Ir2NdSi2 [I4/mmm, No. 139], (001) face by RPBE => energy of nitrogen adsorption with the revised Perdew–Burke–Ernzerhof (RPBE) functional -0.98 eV
Mo5S13V2 [R3, No. 146] by DFT (LDA) => volumetric mass density 5.08 g/cm^3
H2N–Si(O)–O–Si–OH dimers at −1% strain by VASP (PBE, initial state) => N 1s XPS peak shift 0.07 eV, 2p core-level shift (CLS) of the left silicon atom 0.82 eV
BeCo2O4 [P-3m1] by DFT-r2SCAN => magnetic moment 0.00 μB/atom